First-principles data

Calculations on ScCuAuGa (F-43m) with r2SCAN yield a mean Sc Bader volume of 10.3 Å3, a mean Cu Bader volume of 15.5 Å3, a mean Au Bader volume of 23.2 Å3 and a mean Ga Bader volume of 15.5 Å3.
With r2SCAN, we obtain for Hf4RuRh3 (I4/mmm) a Vzz(Hf) of 5.15 ×10²¹ V/m², a ηQ(Hf) of 0.13, a magnitude of CQ(Hf) of 420 MHz, a position of the highest-frequency peak in the hafnium NQR spectrum of 89.8 MHz, a Vzz(Ru) of -0.09 ×10²¹ V/m² and a ηQ(Ru) of 0.00.
With r2SCAN, we obtain for Hf8Zn2C3N3 (P-3m1) an ωp of 3.18 eV, an rms Fermi velocity ⟨v_F²⟩^(1/2) of 4.28 ×10⁵ m/s, a product of electrical resistivity ρ and carrier mean free path λ of 22.8 ×10⁻¹⁶ Ω m², a minimum plasma frequency of 1.09 eV, a Drude plasma energy (maximum over directions) of 3.82 eV and a ρλ product along the best axis of 16.0 ×10⁻¹⁶ Ω m².
With r2SCAN, we obtain for V2CrRu (P4/mmm) a vanadium 3d density of states at the Fermi energy per eV per vanadium atom of 0.64, a chromium 3d density of states at the Fermi energy per eV per chromium atom of 0.33 and a ruthenium 4d density of states at the Fermi energy per eV per ruthenium atom of 0.34.